With Boltzmann equation in PET-MAD, on a structure that the potential relaxed and DFT didn't, we obtain for GaP (space group F-43m) (temperature: 300) a mean lattice thermal conductivity at 300 K by the Boltzmann equation in a learned potential of 88.66 W/(m K), a lattice thermal conductivity in its best direction at 300 K by the Boltzmann equation in a learned potential of 88.66 W/(m K), a lattice thermal conductivity in its worst direction at 300 K by the Boltzmann equation in a learned potential of 88.66 W/(m K), a ratio of the best direction's lattice thermal conductivity to the worst's at 300 K by the Boltzmann equation in a learned potential of 1.00, a mean lattice thermal conductivity with one isotope of each element at 300 K by the Boltzmann equation in a learned potential of 96.51 W/(m K) and a mean width of the phonons, as a share of their frequency, at 300 K by the Boltzmann equation in a learned potential of 0.58 %. As measured, it has a thermal conductivity of 0.77 W/(cm K) (cubic, 300 K).
Calculations on CuAlSi4As4 (space group I-4, No. 82) (temperature: 300) with Boltzmann equation in PET-MAD, on a structure that the potential relaxed and DFT didn't yield a mean lattice thermal conductivity at 300 K by the Boltzmann equation in a learned potential of 19.23 W/(m K), a lattice thermal conductivity in its best direction at 300 K by the Boltzmann equation in a learned potential of 19.63 W/(m K), a lattice thermal conductivity in its worst direction at 300 K by the Boltzmann equation in a learned potential of 18.45 W/(m K), a ratio of the best direction's lattice thermal conductivity to the worst's at 300 K by the Boltzmann equation in a learned potential of 1.06, a mean lattice thermal conductivity with one isotope of each element at 300 K by the Boltzmann equation in a learned potential of 19.35 W/(m K) and a mean width of the phonons, as a share of their frequency, at 300 K by the Boltzmann equation in a learned potential of 0.72 %.
Calculations on ZnGa2SnN4 (space group P-42m) (temperature: 300, grain: 20) with Boltzmann equation in PET-MAD, on a structure that the potential relaxed and DFT didn't yield a mean lattice thermal conductivity at 300 K by the Boltzmann equation in a learned potential of 74.19 W/(m K), a lattice thermal conductivity in its best direction at 300 K by the Boltzmann equation in a learned potential of 74.71 W/(m K), a lattice thermal conductivity in its worst direction at 300 K by the Boltzmann equation in a learned potential of 73.15 W/(m K), a ratio of the best direction's lattice thermal conductivity to the worst's at 300 K by the Boltzmann equation in a learned potential of 1.02, a mean lattice thermal conductivity with one isotope of each element at 300 K by the Boltzmann equation in a learned potential of 87.38 W/(m K) and a mean width of the phonons, as a share of their frequency, at 300 K by the Boltzmann equation in a learned potential of 0.29 %.
Calculations on Be2TiO4 (space group Cmmm, No. 65) (temperature: 300, grain: 20) with Boltzmann equation in PET-MAD, on a structure that the potential relaxed and DFT didn't yield a mean lattice thermal conductivity at 300 K by the Boltzmann equation in a learned potential of 19.12 W/(m K), a lattice thermal conductivity in its best direction at 300 K by the Boltzmann equation in a learned potential of 32.49 W/(m K), a lattice thermal conductivity in its worst direction at 300 K by the Boltzmann equation in a learned potential of 10.75 W/(m K), a ratio of the best direction's lattice thermal conductivity to the worst's at 300 K by the Boltzmann equation in a learned potential of 3.02, a mean lattice thermal conductivity with one isotope of each element at 300 K by the Boltzmann equation in a learned potential of 19.25 W/(m K) and a mean width of the phonons, as a share of their frequency, at 300 K by the Boltzmann equation in a learned potential of 3.16 %.
Calculations on cesium stannate (space group Cmce, No. 64) (temperature: 300) with Boltzmann equation in PET-MAD, on a structure that the potential relaxed and DFT didn't yield a mean lattice thermal conductivity at 300 K by the Boltzmann equation in a learned potential of 0.73 W/(m K), a lattice thermal conductivity in its best direction at 300 K by the Boltzmann equation in a learned potential of 1.04 W/(m K), a lattice thermal conductivity in its worst direction at 300 K by the Boltzmann equation in a learned potential of 0.51 W/(m K), a ratio of the best direction's lattice thermal conductivity to the worst's at 300 K by the Boltzmann equation in a learned potential of 2.03, a mean lattice thermal conductivity with one isotope of each element at 300 K by the Boltzmann equation in a learned potential of 0.73 W/(m K) and a mean width of the phonons, as a share of their frequency, at 300 K by the Boltzmann equation in a learned potential of 6.92 %.
Calculations on TlBiTeS (space group R3m, No. 160) (temperature: 300) with Boltzmann equation in PET-MAD, on a structure that the potential relaxed and DFT didn't yield a mean lattice thermal conductivity at 300 K by the Boltzmann equation in a learned potential of 0.82 W/(m K), a lattice thermal conductivity in its best direction at 300 K by the Boltzmann equation in a learned potential of 0.94 W/(m K), a lattice thermal conductivity in its worst direction at 300 K by the Boltzmann equation in a learned potential of 0.57 W/(m K), a ratio of the best direction's lattice thermal conductivity to the worst's at 300 K by the Boltzmann equation in a learned potential of 1.65, a mean lattice thermal conductivity with one isotope of each element at 300 K by the Boltzmann equation in a learned potential of 0.82 W/(m K) and a mean width of the phonons, as a share of their frequency, at 300 K by the Boltzmann equation in a learned potential of 7.06 %.
Calculations on ordered MgSe0.2S0.8 (space group R3m, No. 160) (temperature: 300, grain: 20) with Boltzmann equation in PET-MAD, on a structure that the potential relaxed and DFT didn't yield a mean lattice thermal conductivity at 300 K by the Boltzmann equation in a learned potential of 18.17 W/(m K), a mean lattice thermal conductivity with one isotope of each element at 300 K by the Boltzmann equation in a learned potential of 19.40 W/(m K), a mean width of the phonons, as a share of their frequency, at 300 K by the Boltzmann equation in a learned potential of 0.57 %, a free path beyond which half of the heat is carried at 300 K by the Boltzmann equation in a learned potential of 49.5 nm and a mean lattice thermal conductivity in grains of 20 nm at 300 K by the Boltzmann equation in a learned potential of 5.72 W/(m K).
With Boltzmann equation in PET-MAD, on a structure that the potential relaxed and DFT didn't, we obtain for SrAl2Ge2 (space group Pnma, No. 62) (temperature: 300) a mean lattice thermal conductivity at 300 K by the Boltzmann equation in a learned potential of 3.53 W/(m K), a lattice thermal conductivity in its best direction at 300 K by the Boltzmann equation in a learned potential of 5.58 W/(m K), a lattice thermal conductivity in its worst direction at 300 K by the Boltzmann equation in a learned potential of 2.29 W/(m K), a ratio of the best direction's lattice thermal conductivity to the worst's at 300 K by the Boltzmann equation in a learned potential of 2.43, a mean lattice thermal conductivity with one isotope of each element at 300 K by the Boltzmann equation in a learned potential of 3.65 W/(m K) and a mean width of the phonons, as a share of their frequency, at 300 K by the Boltzmann equation in a learned potential of 1.02 %.